When Pb2HfTiO6 in R3m, rhombohedral is calculated with PBEsol, the ΔH_f is -2.5 eV/atom.

When KYSi2O6 in I-42m is calculated with MACE-MPA-0+D3(BJ) (machine-learned potential), the ΔH_f is -2.9 eV/atom.

When Ge9Si7 in Pm, monoclinic is calculated with rSCAN (remark: doubtful: it includes the strain energy of another functional's geometry), the ΔH_f is 0.0 eV/atom.

When Cu2FeSn in Amm2, orthorhombic is calculated with PBE, the ΔH_f is 0.1 eV/atom.

When WSn2 in P6222, hexagonal is calculated with r2SCAN, the ΔH_f is 0.6 eV/atom.

When Ta2MoGa in Fm-3m, cubic is calculated with PBEsol, the ΔH_f is 0.0 eV/atom.

When SnGeSi2O8 in Imm2, orthorhombic is calculated with PBEsol, the ΔH_f is -2.2 eV/atom.

When AlTaO4 in Cmmm, orthorhombic is calculated with SevenNet-0 (machine-learned potential), the ΔH_f is -2.9 eV/atom.

We ran PBEsol on TiGeO4 in R-3m, rhombohedral and found that its ΔH_f is -2.4 eV/atom.

When LiFeBiNbO6 in Pm, monoclinic is calculated with WC (remark: doubtful: it includes the strain energy of another functional's geometry), the ΔH_f is -1.9 eV/atom.

When Ti3VO8 in C222, orthorhombic is calculated with PBE (remark: doubtful: it includes the strain energy of another functional's geometry), the ΔH_f is -2.9 eV/atom.

When Sn6C5Ge in P3m1, trigonal is calculated with SevenNet-0 (machine-learned potential), the ΔH_f is 0.7 eV/atom.